Calculated properties

diamond(110)/Zr3Cu4Si2 interface / DFT-r2SCAN / interfacial energy 4.10 J/m2
silicon(111)/yttrium monosilicide interface, with F segregation / DFT-r2SCAN / interfacial energy -0.69 J/m2